Compound & Space group & Method & Atomic volume [Å³ per atom] \\
\hline
Cu₄AgLi₅ & Cmmm & HISS & 14 \\